Computed values

compound, space group, functional, ΔE_mix vs. Fm-3m Fe3Co and Fm-3m Fe3Ni [meV atom⁻¹]
CoFe6Ni, #123, LDA, -1.413